Simulation summary

At the r2SCAN level, Zn2SnO4 (P4122) with 6.25% Mo substitution for Zn (1.5×10²¹ cm⁻³) (neutral dopants periodically arranged on sites with 6-fold oxygen coordination, undoped lattice constants from r2SCAN, SOC omitted) (remark: not checked against measurements) shows a calculated mean energy of the in-gap dopant band (majority spin, VBM = 0) of 1.89 eV, a calculated lower edge of the spin-up (majority) impurity band in the bandgap relative to E_V of 1.69 eV, a calculated E_top − E_VBM of the majority-spin in-gap impurity band of 2.04 eV, a fractional occupation of the majority-spin impurity band in the band gap of 100 %, a proportion of the impurity-induced majority-spin gap states residing on molybdenum of 78 % and a contribution of the atoms neighboring Mo to the majority-spin in-gap impurity band of 13 %.

At the HSE06 on r²SCAN geometries level, InAlP2 (P-4m2) with O on 6.25% of the P sites (1.4×10²¹ cm⁻³) (ordered alloy, periodic array of neutral dopants, at the undoped r2SCAN lattice, no spin-orbit coupling) (remark: not checked against measurements) shows a calculated mean energy of the in-gap dopant band (majority spin, VBM = 0) of 0.62 eV, a calculated lower edge of the spin-up (majority) impurity band in the bandgap relative to E_V of 0.24 eV, a calculated E_top − E_VBM of the majority-spin in-gap impurity band of 0.68 eV, a fractional occupation of the majority-spin impurity band in the band gap of 100 %, a proportion of the impurity-induced majority-spin gap states residing on oxygen of 10 % and a contribution of the atoms neighboring O to the majority-spin in-gap impurity band of 41 %.

According to LAK on r²SCAN geometries, beta-Ga2O3 (C2/m) containing 1.6×10²¹ rhenium atoms per cubic centimeter in place of 4.17% of its gallium atoms (uncharged dopants in a regular array, each next to 6 oxygen atoms, r2SCAN lattice as before doping, mirror-only site symmetry, SOC ignored) (remark: not checked against measurements; dopant states pin the Fermi level, so the carrier count is an estimate) has a calculated mean energy of the in-gap dopant band (majority spin, VBM = 0) of 2.42 eV, a calculated lower edge of the spin-up (majority) impurity band in the bandgap relative to E_V of 2.19 eV, a calculated E_top − E_VBM of the majority-spin in-gap impurity band of 2.67 eV, a fractional occupation of the majority-spin impurity band in the band gap of 100 %, a proportion of the impurity-induced majority-spin gap states residing on rhenium of 77 % and a contribution of the atoms neighboring Re to the majority-spin in-gap impurity band of 15 %.

According to LAK on r²SCAN geometries, cadmium-doped cubic BN (space group F-43m), 6.25% B-site substitution, 5.3×10²¹ cm⁻³ (periodic charge-neutral doping, pristine r2SCAN lattice constants, SOC not included) (remark: not checked against measurements; its carriers are neither clearly free nor bound; the valence band edge is ill-defined) has a calculated mean energy of the in-gap dopant band (majority spin, VBM = 0) of 0.35 eV, a calculated lower edge of the spin-up (majority) impurity band in the bandgap relative to E_V of 0.16 eV, a calculated E_top − E_VBM of the majority-spin in-gap impurity band of 0.68 eV, a fractional occupation of the majority-spin impurity band in the band gap of 100 %, a proportion of the impurity-induced majority-spin gap states residing on cadmium of 20 % and a contribution of the atoms neighboring Cd to the majority-spin in-gap impurity band of 43 %.